First-principles data

With an independent-particle absorption spectrum (r2SCAN+rVV10, shifted to HSE06's gap), we obtain for Li2Sr5Ca10Si4S18 (space group No. 166) a Δn at 589 nm of 0.038.